DFT results

At the r²SCAN level, substitutional Ge on the Ga site at a perfect basal ⟨a⟩ screw dislocation in GaN (No. 186) (Burgers vector 1/3⟨11-20⟩, line along ⟨11-20⟩, core structure: shuffle set, in the middle of a six-membered ring, one defect per 12.7 Å of line) shows a shortest bond length of Ge at the dislocation core in the +1 charge state of 1.86 Å, a Löwdin charge on Ge at the dislocation core in charge state +1 of 1.25 e, a lowest-energy site to core center distance (q = +1) of 4.0 Å and a percentage excess in Voronoi volume, in the pristine core, at its preferred site in charge state +1 of 0.1 %.
At the r²SCAN level, an extra germanium atom in porous organosilicate glass (SiCOH) with a 2:3 methyl-to-Si ratio (charge +1, mean over cells' lowest sites) (remark: this method missed its lab check; the glass is a bond-switching model) shows a separation of the germanium atom from its closest neighbor of 2.16 Å.